DFT-r2SCAN predicts that a (01-12)-oriented surface of Ba3 Bi1 O6 Sr1 (space group R-3, no. 148) (top layer half a layer of Ba2Sr2, then O, from the bulk band edges) has an ionization potential of 1.89 eV.

r²SCAN+rVV10 gives the (01-12) surface of HgSnSe (space group P3m1) (ending in Hg over Se) a work function of 4.42 eV.

r²SCAN with HSE06 band edges predicts that a missing O atom (VO) in As1 Nb1 O5 (space group P4/n, no. 85) (on the 2c site with fractional coordinates (0.25, 0.25, 0.73)) (remark: further charges may be stable) has a unpaired electrons (charge +2) of 0.00 and a unpaired electrons (charge +1) of 1.

DFT-r2SCAN predicts that a (20-1)-oriented surface of Ba1 Zn2 (space group C2/c, no. 15) (top layer Zn, then Ba) has a tensile surface stress averaged over directions of 0.9 N/m.

r²SCAN with HSE06 band edges gives a Bi-on-Ba antisite defect (BiBa) in monoclinic Ba2BiTaO6 (defect formation energy minimized over growth conditions) (remark: further charges may be stable; The perfect crystal gains by a distortion that a defect or a carrier set off in another calculation, so it is probably unstable at 0 K, and these numbers are for the undistorted form) a formation energy with Fermi level in mid gap of 1.48 eV.

DFT-HSE06 gives substitutional Mg on the Ga site (MgGa) in Ga2 P4 Sr3 (space group C2/c, no. 15) (remark: further charges may be stable) a transition level above valence band (+1/-1) of 0.03 eV and a transition level below conduction band (+1/-1) of 1.74 eV.

r²SCAN with HSE06 band edges predicts that a missing Li atom (VLi) in wurtz-stannite Li2CdSnS4 (remark: further charges may be stable) has a unpaired electrons (charge +3) of 0.00, a unpaired electrons (charge 0) of 1 and a unpaired electrons (charge -1) of 0.00.

r²SCAN with HSE06 band edges gives substitutional N on the O site (NO) in B1 Co1 Mg1 O4 (space group Pnma, no. 62) (on the 4c site with fractional coordinates (0.42, 0.25, 0.25)) a unpaired electrons (charge +1) of 0.00, a unpaired electrons (charge 0) of 1 and a unpaired electrons (charge -1) of 0.00.

DFT-r2SCAN gives a random solid solution of ZnGe0.875Si0.125N2 (space group Pna21, no. 33) a volume of 11.2 Å³ per atom.

DFT-HSE06 predicts that a missing H atom (VH) in C18H15CrNO3 (space group P-1, no. 2) (Wyck. 2i, x/a = 0.18, y/b = 0.81, z/c = 0.85) (remark: further charges may be stable) has a transition level above valence band (0/-1) of 3.25 eV and a transition level below conduction band (0/-1) of 0.73 eV.

r²SCAN+rVV10 with HSE06 band edges gives Mg on In's site in LiInSe2 (space group Pna21) a unpaired electrons (charge +1) of 0.00, a unpaired electrons (charge 0) of 1 and a unpaired electrons (charge -1) of 0.00.

r²SCAN with HSE06 band edges predicts that a missing O atom (VO) in Ba1 N2 O2 Si2 (space group Pbcn, no. 60) (remark: further charges may be stable) has a zero phonon line (electron capture at charge +2) of 2.38 eV, a relaxation energy (electron capture at charge +2) of 1.95 eV, a mean phonon energy (electron capture at charge +2) of 53 meV, a lower bound on the Huang Rhys factor (electron capture at charge +2) of 37.1 and a classical barrier to nonradiative capture (electron capture at charge +2) of 0.02 eV.

r²SCAN+rVV10 with HSE06 band edges predicts that a missing In atom (VIn) in Al1 In2 Sb3 (space group I-4m2, no. 119) (defect formation energy minimized over growth conditions) has a formation energy with Fermi level at valence band top (charge -2) of 2.93 eV and a formation energy with Fermi level at valence band top (charge -3) of 3.48 eV.

r²SCAN+rVV10 with HSE06 band edges predicts that a missing Hg atom (VHg) in Ag2 Hg1 I4 (space group P-42m, no. 111) (remark: further charges may be stable) has a transition level above valence band (-1/-2) of 1.31 eV and a transition level below conduction band (-1/-2) of 0.72 eV.

DFT-r2SCAN predicts that a (0001)-oriented surface of Ag1 Mg1 Y1 (space group P-62m, no. 189) (top layer Mg3Ag2, then Y3Ag) has a work function of 3.64 eV.

r²SCAN with HSE06 band edges predicts that interstitial Li (Li_i) in Li5 O6 Re1 (space group C2/m, no. 12) (defect formation energy minimized over growth conditions) (remark: further charges may be stable) has a formation energy with Fermi level at valence band top (charge +1) of -2.45 eV and a formation energy with Fermi level at valence band top (charge 0) of 0.30 eV.

r²SCAN+rVV10 gives Zn3In2Cl8 (space group C2/m) a volume of 27.7 Å³ per atom.

DFT-HSE06 predicts that a random solid solution of Y0.25Ga1.75Se3 (space group Cc, no. 9) (remark: The cell didn't keep the structure that is given, since its atoms moved up to 1.1 Å from their sites, so its values are those of a distorted form) has a computed band gap with spin-orbit coupling of 2.05 eV.

DFT-r2SCAN gives a (110)-oriented surface of Ni1 Pd4 Sc5 (space group P4/mmm, no. 123) (top layer Ni1 Pd4 Sc5, then Ni1 Pd4 Sc5) a surface energy of 1.30 J/m².

DFT-r2SCAN predicts that orthorhombic PrMnO3 has an energy of formation of -2.94 eV per atom.

DFT-r2SCAN gives a (001)-oriented surface of Gd1 Na1 O2 (space group I41/amd, no. 141) (top layer O, then NaGd, from the bulk band edges) an ionization potential of 4.55 eV.

DD-RSH-CAM predicts that Nb on W's site in scheelite-type BaWO4 (space group I41/a) has a transition level above valence band (+2/+1) of 2.11 eV, a transition level below conduction band (+2/+1) of 6.15 eV, a transition level above valence band (+1/0) of 2.79 eV, a transition level below conduction band (+1/0) of 5.47 eV, a transition level above valence band (0/-1) of 3.06 eV and a transition level below conduction band (0/-1) of 5.21 eV.

DFT-HSE06 gives the Al–Al complex (AlGe–AlGe) in rutile GeO2 (space group P42/mnm, no. 136) (remark: shallow levels aren't counted) a highest stable charge of 0 e and a lowest stable charge of -2 e.

DFT-r2SCAN gives a random alloy of Mg1.762Ni0.238Si (space group Fm-3m) (remark: The cell didn't keep the structure that is given, since its atoms moved up to 1.0 Å from their sites, so its values are those of a distorted form) a mean lengths of the given structures bonds (Mg–Si) of 2.73 Å and a mean lengths of the given structures bonds (Ni–Si) of 2.51 Å.